cadmium gold gallium telluride (Cd$_2$AuGaTe$_4$) (space group I$\bar{4}$2m, tetragonal); r²SCAN+rVV10 (remark: with spin-orbit coupling); energy above the convex hull of competing phases 41 meV atom⁻¹
titanium oxide (Ti$_4$O$_5$) (space group I4/m, tetragonal); r²SCAN+U; energy above the convex hull of competing phases 14 meV atom⁻¹
LiMg$_3$SnB$_4$H (space group P3m1, trigonal); r²SCAN; energy above the convex hull of competing phases 108 meV atom⁻¹
lithium zirconium tantalum nitride (LiZr$_3$TaN$_6$) (space group C2, monoclinic); r²SCAN; energy above the convex hull of competing phases 22 meV atom⁻¹
TlPb intermetallic (space group P6$_3$/mmc, hexagonal); r²SCAN; energy above the convex hull of competing phases 34 meV atom⁻¹; cohesion energy 2.44 eV per atom; density of states at the Fermi level 0.51 per eV per atom
cinnabar HgTe; r²SCAN+rVV10; energy above the convex hull of competing phases 11 meV atom⁻¹
Sc$_{15}$Ru$_{20}$In$_4$Ga intermetallic (space group I4/m, tetragonal); r²SCAN; energy above the convex hull of competing phases 27 meV atom⁻¹; cohesion energy 5.44 eV per atom; density of states at the Fermi level 0.90 per eV per atom
CuHgCdInTe$_4$ (space group I$\bar{4}$, tetragonal); r²SCAN; energy above the convex hull of competing phases 7 meV atom⁻¹
Al$_6$Si$_6$B$_7$N$_7$Se$_6$ (space group P3, trigonal); r²SCAN+rVV10; energy above the convex hull of competing phases 34 meV atom⁻¹
magnesium copper silver antimonide (Mg$_2$CuAgSb$_2$) (space group I$\bar{4}$c2, tetragonal); r²SCAN; energy above the convex hull of competing phases 49 meV atom⁻¹
Sb$_2$O$_2$ClF (space group Pc, monoclinic); r²SCAN+rVV10; energy above the convex hull of competing phases 22 meV atom⁻¹
WAs$_2$Te$_2$ (space group P3m1, trigonal); r²SCAN+rVV10 (remark: with spin-orbit coupling); energy above the convex hull of competing phases 47 meV atom⁻¹
Ti4VC5 (space group I4/m); r²SCAN; energy above the convex hull of competing phases 12 meV atom⁻¹; density of states at the Fermi level 0.26 per eV per atom
Cu$_2$In$_2$Te$_3$I$_2$ (space group C2, monoclinic); r²SCAN+rVV10 (remark: with spin-orbit coupling); energy above the convex hull of competing phases 41 meV atom⁻¹
bismuth iron gallium oxide (Bi$_2$FeGaO$_6$) (space group Pc, monoclinic); r²SCAN+U; energy above the convex hull of competing phases 33 meV atom⁻¹
Si$_{11}$As$_4$ (space group F$\bar{4}$3m, cubic); r²SCAN; energy above the convex hull of competing phases 40 meV atom⁻¹
ZnMo3Te4 (space group P-1); r²SCANh (remark: with spin-orbit coupling); energy above the convex hull of competing phases 51 meV atom⁻¹
Mg2PbN (space group P63/mmc, No. 194); r²SCAN; energy above the convex hull of competing phases 52 meV atom⁻¹; density of states at the Fermi level 0.31 per eV per atom
Li3ScTiV3Co5Ge5 (space group Cm); r²SCAN+rVV10; energy above the convex hull of competing phases 44 meV atom⁻¹
GdB$_3$O$_6$ (space group P$\bar{1}$, triclinic); r²SCAN; energy above the convex hull of competing phases 48 meV atom⁻¹
NaSnBi$_3$ intermetallic (space group R3m, rhombohedral); r²SCAN+rVV10 (remark: with spin-orbit coupling); energy above the convex hull of competing phases 42 meV atom⁻¹
cobalt nickel silicide (CoNi$_3$Si$_8$) (space group C2/m, monoclinic); r²SCAN; energy above the convex hull of competing phases 1 meV atom⁻¹; density of states at the Fermi level 0.11 per eV per atom
TiPt$_5$Cd$_2$ intermetallic (space group P4/mmm, tetragonal); r²SCAN; energy above the convex hull of competing phases 15 meV atom⁻¹; density of states at the Fermi level 0.27 per eV per atom
PtAu3H (space group P3m1); r²SCAN; energy above the convex hull of competing phases 36 meV atom⁻¹; density of states at the Fermi level 0.26 per eV per atom
indium aluminum bismuth antimonide (In$_2$Al$_3$BiSb$_4$) (space group R3m, rhombohedral); HSE06+D3; energy above the convex hull of competing phases 46 meV atom⁻¹
TaW (space group Imma); r²SCAN; energy above the convex hull of competing phases -3 meV atom⁻¹; density of states at the Fermi level 0.68 per eV per atom
titanium vanadium carbide (Ti$_4$VC$_4$) (space group C2/m, monoclinic); r²SCAN; energy above the convex hull of competing phases 38 meV atom⁻¹; density of states at the Fermi level 0.33 per eV per atom
Zr$_7$TiNi$_4$ intermetallic (space group Imma, orthorhombic); r²SCAN; energy above the convex hull of competing phases 79 meV atom⁻¹; density of states at the Fermi level 1.14 per eV per atom
Ag$_2$Ni$_3$Mn$_3$FePd(PO$_4$)$_6$ (space group C2, monoclinic); r²SCAN+U; energy above the convex hull of competing phases 23 meV atom⁻¹
Be$_5$ZnAs$_2$Se$_3$ (space group Imm2, orthorhombic); r²SCAN+rVV10; energy above the convex hull of competing phases 33 meV atom⁻¹; cohesion energy 3.78 eV per atom
titanium molybdenum carbide (Ti$_2$Mo$_2$C$_3$) (space group R$\bar{3}$m, rhombohedral); r²SCAN; energy above the convex hull of competing phases 23 meV atom⁻¹; density of states at the Fermi level 0.46 per eV per atom
zinc gallium telluride (Zn$_9$Ga$_4$Te$_{11}$) (space group Pm, monoclinic); r²SCAN+rVV10; energy above the convex hull of competing phases 23 meV atom⁻¹